DFT results

At the r2SCAN level, Ca2O20Si8Th in I422, #97 shows an average atomic basin volume of calcium from Bader analysis of 12.1 Å3, an average atomic basin volume of thorium from Bader analysis of 17.0 Å3, an average atomic basin volume of silicon from Bader analysis of 2.8 Å3 and an average atomic basin volume of oxygen from Bader analysis of 17.4 Å3.

According to r2SCAN, LaN3O3SrTa2 in P1, #1 has a B/G ratio of 1.80, a longitudinal sound velocity of 5.87 km/s, a S-wave velocity V_S of 3.32 km/s, an average acoustic velocity of 3.69 km/s, a Debye temperature T_D of 464 K and an amorphous limit of the lattice thermal conductivity of 1.2 W/m-K.